With DFT (PBE), we obtain for substitutional Sn on the As site (SnAs) (site 2 of 2) in TiP-type zirconium monoarsenide (1 of 16 replaced) a N(E) within ~0.4 eV of EF of 0.371 states/eV per atom. Calculations on a neutral missing Cu atom (VCu) in tetragonal CuCo2S4 (copper cobalt sulfide) (I41/amd) (periodic cell with 28 atoms) with DFT (PBE) yield a N(E) within ~0.4 eV of EF of 0.586 states/eV per atom. Calculations on a neutral Nb-on-W antisite (site 2 of 2) in Nb2W2Se5Te3 (P3m1) (36-atom cell) with DFT (r2SCAN) (remark: doubtful) yield a N(E) within ~0.4 eV of EF of 0.501 states/eV per atom. With DFT (r2SCAN), we obtain for A15 Ti3Ir (Pm-3n) a N(E) within ~0.4 eV of EF of 1.144 states/eV per atom.